Crystal	Space group	Method	Result
PbCdSn2Se4	C2/m	HSE06	calculated minimum direct band gap 0.999 eV
TiTaAgAl5	P4/mmm	SevenNet-l3i5 (machine-learned potential)	single-crystal elastic constant C44 28.70 GPa; Hill-averaged Poisson ratio 0.384; speed of sound (longitudinal, polycrystalline) 5.158 km s⁻¹; transverse sound velocity vt of the polycrystalline aggregate 2.240 km s⁻¹; Debye temperature derived from elastic moduli 297.6 K